compound	space group	case	functional	remark	result
rutile-type SiO<sub>2</sub>	-	-	B3LYP	-	magnetic moment 0.00 μ_B/atom
hexagonal Nd<sub>3</sub>TiSb<sub>5</sub>	No. 193	-	HSE06	4f levels left out	theoretical E<sub>gap</sub> 0.00 eV
orthorhombic BeSiAs<sub>2</sub> (110)	No. 33	-	r²SCAN+rVV10	-	E<sub>surf</sub> 1.04 J/m2
orthorhombic TmNiSn	No. 62	-	r²SCAN+rVV10	-	crystal density 9.98 g/cm^3; decomposition energy (negative if stable) -47 meV atom⁻¹; D(E<sub>F</sub>) 0.48 per eV per atom
Y7In3N2	Cmmm	(010) surface	r2SCAN	-	E<sub>surf</sub> 0.66 J/m2
orthorhombic ScCuIn<sub>2</sub>	No. 63	-	r2SCAN	-	surface energy weighted by Wulff facet area fractions 0.94 J/m2; Wulff area ratio A<sub>hkl</sub>/A<sub>total</sub> for the dominant form 26 %; Wulff shape flatness 1.16; crystal elongation from the Wulff construction 1.07; ECS sphericity 0.94; formation energy ΔE<sub>f</sub> for a 5 nm crystallite -0.181 eV/atom
monoclinic Cu<sub>2</sub>GaAlSe<sub>2</sub>S<sub>2</sub>	No. 5	-	r²SCAN+rVV10	-	theoretical direct band gap 1.37 eV
orthorhombic Pr<sub>3</sub>Ni	No. 62	-	r2SCAN	-	B<sub>0</sub> 41 GPa
orthorhombic Ti<sub>3</sub>Sn<sub>2</sub>O<sub>10</sub> (010)	No. 35	-	r²SCAN+rVV10	-	semi-local DFT electron affinity (EA) 5.24 eV; semilocal IP 7.44 eV
orthorhombic Ti<sub>4</sub>N	No. 65	-	r2SCAN	-	crystal density 4.68 g/cm^3; decomposition energy (negative if stable) 32 meV atom⁻¹; E<sub>coh</sub> 5.55 eV/atom; D(E<sub>F</sub>) 0.51 per eV per atom
triclinic Ba<sub>3</sub>Sb<sub>2</sub>O<sub>6</sub>	No. 2	start: r²SCAN	G0W0@r²SCAN	-	min. E<sub>g</sub>^dir (G0W0, r2SCAN start) 4.86 eV; energy of the minimum direct gap above E<sub>g</sub> in r²SCAN-based G₀W₀ 0.06 eV
orthorhombic Y<sub>2</sub>ZrO<sub>5</sub>	No. 62	-	HSE06	-	theoretical E<sub>gap</sub> 4.61 eV